Within r²SCAN, SmZn3 (Pnma) (remark: metallic, and in good metals electrons carry most of the heat) is found to have a K/μ of 1.94, a speed of longitudinal sound waves of 4.06 km/s, a shear wave velocity of 2.25 km/s, a Debye-averaged speed of sound of 2.50 km/s, a θD of 281 K and a κ_min of 0.68 W/(m·K).